Calculations on Cu3S2Se (space group P-6m2) (-1.2% [0001] uniaxial strain) with LDA yield an electronic DOS in a window of about ±0.4 eV centered on the Fermi energy of 0.312 states/eV per atom, an elastic strain energy of 1.265 meV/atom and a uniaxial normal stress (compression negative) of -1.983 GPa.
Calculations on Mo3ReS4Te4 (space group Pm) (+2.4% biaxial strain in the (001) plane, other dimensions held) with LDA yield an electronic DOS in a window of about ±0.4 eV centered on the Fermi energy of 0.403 states/eV per atom.
Calculations on TiCoCu2Al8 (space group P422) with RPBE yield an electronic DOS in a window of about ±0.4 eV centered on the Fermi energy of 0.460 states/eV per atom.
Calculations on WSeTe (space group Pm) (biaxial ε∥ = +1%, (001) plane) with r2SCAN yield an electronic DOS in a window of about ±0.4 eV centered on the Fermi energy of 0.263 states/eV per atom.